According to DFT-r2SCAN, a Ga-on-Si substitution (Ga_{Si}) in a sheet of SiS2 (doped with 6.25% gallium) has a largest spin moment on one atom of 0.066 μB.
At the r2SCAN+SOC level, the (110) surface of ScHfCu in I4mm (11.1 Å film) shows a density of states within about 0.2 eV of the Fermi level of 1.007 states/eV per atom.
According to DFT-HSE06, Ti3RhCo4Ir4 in P2/m (remark: doubtful: the cell isn't fully relaxed) has a computed band gap of 0.00 eV.
According to MS-B86bl, LaYCu2 in Fm-3m, No. 225 (remark: doubtful: it includes the strain energy of another functional's geometry) has a formation energy of -0.17 eV per atom.
At the r2SCAN+SOC level, TaWN2 in Pc, No. 7 shows a formation energy of -0.74 eV per atom.
According to DFT-r2SCAN, neutral antisite As on the Fe sublattice (As_{Fe}) in Sr3Cu2Fe2As4 in P-3m1, No. 164 (periodic cell with 33 atoms) has a density of states within about 0.4 eV of the Fermi level of 0.303 states/eV per atom, a spin polarisation near the Fermi level of -21.08 %, a net spin moment of the cell of 16.27 μB and a largest spin moment on one atom of 3.190 μB.
According to DFT-HSE06, Sc4TiIn5 (1 1 0) in P4/mmm, No. 123 (film 4.4 angstroms in thickness) (remark: doubtful: it includes the strain energy of another functional's geometry) has a surface energy of 1.05 J/m².
At the MS1 level, a Mg-on-Cu substitution (Mg_{Cu}) in Pt7Cu in Fm-3m, No. 225 (site fraction 1/4) shows a density of states within about 0.4 eV of the Fermi level of 1.065 states/eV per atom.
According to PBEsol+DMFT, Ni8Te (0 0 1) in I4/mmm, No. 139 (film 5.4 angstroms in thickness) has a largest lasting moment of a d shell in the paramagnet of 0.539 μB, a largest instantaneous moment of a d shell of 1.028 μB and a mass enhancement of the quasiparticles of 3.149.
According to DFT-r2SCAN, the (010) surface of ScInN2 in Pmc21 (18.3 Å film) has an electron affinity of 3.81 eV.
According to WC, an Y-on-In substitution (Y_{In}) (6-fold site) in Ni2In3 in P-3m1, No. 164 (doped with 16.7% yttrium) has a density of states within about 0.4 eV of the Fermi level of 0.413 states/eV per atom.
According to DFT-PBEsol, TiMnAl2 in P4/mmm, No. 123 has a volume of 14.2 Å³ per atom.
According to DFT-PBEsol, Ru substituting for Ti in rock-salt TiC in Fm-3m (1 in 16) has a density of states within about 0.4 eV of the Fermi level of 0.300 states/eV per atom.
At the DFT-HSE06 level, Ru5RhPt2 (11-20) in P3m1, No. 156 (film 4.1 angstroms in thickness) shows a work function of 4.68 eV.
According to DFT-r2SCAN, Ir8Co (1 1 0) in I4/mmm, No. 139 (film 11.4 angstroms in thickness) has a surface energy of 3.06 J/m².
According to HSE06@PBE, AgBi2S3Cl (0 1 0) in P2_1/m, No. 11 (film 4.0 angstroms in thickness) has a computed band gap of 2.49 eV.